DFT results

orthorhombic NiSi (Pnma), interstitial H (H_i) diffusion, H surrounded by 1 Ni and 3 Si at the rate-determining saddle point for three-dimensional diffusion | r²SCAN | shortest H-Ni distance 1.51 Å | shortest H-Si distance 1.77 Å | distance of H from the nearest ideal Ni site 1.49 Å | length of H's hop 1.97 Å